DFT results

compound & space group & system & method & remark & result \\
\hline
SiC & P6$_{3}$mc, #186 & magnesium on the silicon sublattice at the Si core of a basal 90° Shockley partial, 4H polytype, Burgers vector 1/3⟨1-100⟩, line along ⟨11-20⟩, glide plane (0001), core structure: glide set, with the single-period reconstruction, one defect per 12.3 Å of line & DFT (r2SCAN) & this method missed its lab check in Si; the clean core has a lower form, which was corrected for & segregation energy to the dislocation with E$_{F}$ at VBM + 0.51 eV, sign chosen so that positive means attraction 2.89 eV; segregation energy to the dislocation with E$_{F}$ at VBM + 2.07 eV, sign chosen so that positive means attraction 1.00 eV \\
Si & Fd-3m & interstitial N at the Frank partial of vacancy type, Burgers vector 1/3⟨111⟩, line along ⟨110⟩, fault plane (111), core structure: 5/7 ring, with every atom fourfold, one defect per 15.4 Å of line & DFT (r2SCAN) & this method missed its lab check & segregation energy to the dislocation for charge state 0, sign chosen so that positive means attraction 2.48 eV; segregation energy to the dislocation for charge state +1, sign chosen so that positive means attraction 2.41 eV; segregation energy to the dislocation for charge state -1, sign chosen so that positive means attraction 2.50 eV \\
indium phosphide (InP) & F-43m, #216 & Si substituting for P at an undissociated screw dislocation, Burgers vector 1/2⟨110⟩, line along ⟨110⟩, core structure: glide set, reconstructed with a double period, one defect per 16.7 Å of line & DFT (r2SCAN) & this method missed its lab check in Si; the core shifts or is rebuilt, so it depends on the defects' spacing & defect–dislocation interaction energy at E$_{F}$ = E$_{g}$/2 above the VBM, attraction counted as positive, charge +1 at the core and -1 in bulk 0.70 eV; segregation energy to the dislocation for charge state 0, sign chosen so that positive means attraction 0.85 eV; segregation energy to the dislocation for charge state -1, sign chosen so that positive means attraction 0.65 eV \\
gallium arsenide (GaAs) & F-43m, #216 & O_As at the As core of the Lomer edge dislocation, Burgers vector 1/2⟨110⟩, line along ⟨110⟩, glide plane (001), core structure: 5/7 ring, one defect per 16.0 Å of line & HSE06 on r²SCAN geometries & the same calculation in r2SCAN missed its lab check in Si; includes the potential of a charged line, which depends on the cell; the crystal between the cell's cores is strongly sheared & segregation energy to the dislocation for charge state +1, sign chosen so that positive means attraction 1.42 eV; segregation energy to the dislocation for charge state -1, sign chosen so that positive means attraction 2.05 eV \\